crystal, symmetry, case, theory, remark, result
Al (aluminium), Fm-3m, "substitutional Bi on the Al site at the 1/2⟨110⟩ edge dislocation, dislocation with b = 1/2⟨110⟩ lying along ⟨112⟩ in the (111) slip plane, defect–image distance 9.8 Å along the line", PBEsol, the same calculation in r2SCAN missed its lab check, binding energy to the dislocation (positive if they attract) 0.83 eV
W (wolfram), Im-3m, "Cl interstitial at the 1/2⟨111⟩ edge dislocation, dislocation with b = 1/2⟨111⟩ lying along ⟨112⟩ in the (110) slip plane, defect–image distance 7.7 Å along the line", PBEsol, the same calculation in r2SCAN missed its lab check, binding energy to the dislocation (positive if they attract) 6.13 eV
AlN, P63mc, "Si on Al's site at the threading screw (c-type) dislocation, Burgers vector [0001], line along [0001], lowest core structure found, one defect per 10.0 Å of line", r2SCAN, this method missed its lab check in Si, "binding energy to the dislocation (positive if they attract, Fermi level 1.18 eV above the valence band) 0.73 eV; binding energy to the dislocation (positive if they attract, Fermi level 3.33 eV above the valence band) 1.94 eV"
Si (elemental silicon), Fd-3m, "substitutional Sb on the Si site at the 90° Shockley partial dislocation, Burgers vector 1/6⟨112⟩, line along ⟨110⟩, glide plane (111), core structure: glide set, with the double-period reconstruction, one defect per 15.4 Å of line", dielectric-dependent r2SCAN hybrid on r2SCAN geometries, the same calculation in r2SCAN missed its lab check, "binding energy to the dislocation (positive if they attract, charge +1) 0.30 eV"
SiC, P63mc, "Sn on Si's site at the Si core of the basal 90° Shockley partial, 4H polytype, Burgers vector 1/3⟨1-100⟩, line along ⟨11-20⟩, glide plane (0001), core structure: glide set, with the double-period reconstruction, one defect per 12.3 Å of line", HSE06 on r2SCAN geometries, the same calculation in r2SCAN missed its lab check in Si, "binding energy to the dislocation (positive if they attract, Fermi level 0.6 eV above the valence band) 0.92 eV; binding energy to the dislocation (positive if they attract, Fermi level 2.91 eV above the valence band) 0.92 eV"
GaAs (gallium monoarsenide), F-43m, "Ga-site Cu at the 30° As-core Shockley partial, Burgers vector 1/6⟨112⟩, line along ⟨110⟩, glide plane (111), core structure: glide set, with its core atoms paired along the line, one defect per 16.0 Å of line", HSE06 on r2SCAN geometries, "the same calculation in r2SCAN missed its lab check in Si; includes the potential of a charged line, which depends on the cell", "binding energy to the dislocation (positive if they attract, charge -2) 0.69 eV; binding energy to the dislocation (positive if they attract, charge -1) 0.88 eV"
GaN (gallium mononitride), P63mc, "substitutional As on the N site at a pure-screw threading dislocation (b = c), b = [0001], u = [0001], lowest-energy core of those found, linear defect density 1/(10.4 Å)", HSE06 on r2SCAN geometries, the same calculation in r2SCAN missed its lab check in Si, "binding energy to the dislocation (positive if they attract, Fermi level 1.36 eV above the valence band) 3.99 eV; binding energy to the dislocation (positive if they attract, Fermi level 3.07 eV above the valence band) 3.21 eV"
Ge (germanium), Fd-3m, "substitutional Bi on the Ge site at the 30° Shockley partial dislocation, Burgers vector 1/6⟨112⟩, line along ⟨110⟩, glide plane (111), core structure: glide set, with its core atoms paired along the line, one defect per 16.1 Å of line", dielectric-dependent r2SCAN hybrid on r2SCAN geometries, the same calculation in r2SCAN missed its lab check in Si; an electronic state is unsure, "binding energy to the dislocation (positive if they attract, charge +1) 0.29 eV"
Fe, Im-3m, "Si on Fe's site at the 1/2⟨111⟩ edge dislocation, Burgers vector 1/2⟨111⟩, line along ⟨112⟩, glide plane (110), one defect per 7.0 Å of line", RPBE, "the same calculation in r2SCAN missed its lab check; functionals differ widely in iron; may be wrong, to judge by measurements", binding energy to the dislocation (positive if they attract) 0.40 eV
Mo (molybdenum), Im-3m, "S solute substituting for Mo at the 71° mixed dislocation with Burgers vector 1/2⟨111⟩, dislocation with b = 1/2⟨111⟩ lying along ⟨111⟩ in the (110) slip plane, defect–image distance 8.1 Å along the line", PBEsol, the same calculation in r2SCAN missed its lab check in other metals, binding energy to the dislocation (positive if they attract) 1.82 eV
Cu (copper), Fm-3m, "Cl interstitial at the 60° 1/2⟨110⟩ dislocation, dislocation with b = 1/2⟨110⟩ lying along ⟨110⟩ in the (111) slip plane, defect–image distance 7.6 Å along the line", RPBE on PBEsol geometries, the same calculation in r2SCAN missed its lab check, binding energy to the dislocation (positive if they attract) 1.87 eV
Ta (elemental tantalum), Im-3m, "substitutional Ru on the Ta site at the 1/2⟨111⟩ edge dislocation, dislocation with b = 1/2⟨111⟩ lying along ⟨112⟩ in the (110) slip plane, defect–image distance 8.0 Å along the line", RPBE on PBEsol geometries, the same calculation in r2SCAN missed its lab check, binding energy to the dislocation (positive if they attract) 0.25 eV
Rh, Fm-3m, "Mg on Rh's site at the 1/2⟨110⟩ edge dislocation, Burgers vector 1/2⟨110⟩, line along ⟨112⟩, glide plane (111), one defect per 9.3 Å of line", RPBE on PBEsol geometries, the same calculation in r2SCAN missed its lab check in other metals, binding energy to the dislocation (positive if they attract) 0.45 eV